Computed values

Task: estimate the LDA result for a 6-layer WSe₂ film with layer sequence AbA BcB AbA BcB CaC BcB (anion sites in capitals, lettered from the bottom) (sites lettered from the bottom, anions in capitals) (remark: not checked against measurements).
Answer: separation of the closest atomic planes of layers 1 and 2 (numbered bottom to top) 3.076 Å, separation of the closest atomic planes of layers 2 and 3 (numbered bottom to top) 3.087 Å, separation of the closest atomic planes of layers 3 and 4 (numbered bottom to top) 3.089 Å, separation of the closest atomic planes of layers 4 and 5 (numbered bottom to top) 3.086 Å and separation of the closest atomic planes of layers 5 and 6 (numbered bottom to top) 3.076 Å

Task: estimate the optB86b-vdW result for a 4-layer stack of GaSe in AbbA BaaB AccA CaaC stacking (sites lettered from the bottom, anions in capitals) (remark: not checked against measurements; sensitive to the choice of valence shells).
Answer: separation of the closest atomic planes of layers 1 and 2 (numbered bottom to top) 3.254 Å, separation of the closest atomic planes of layers 2 and 3 (numbered bottom to top) 3.208 Å and separation of the closest atomic planes of layers 3 and 4 (numbered bottom to top) 3.253 Å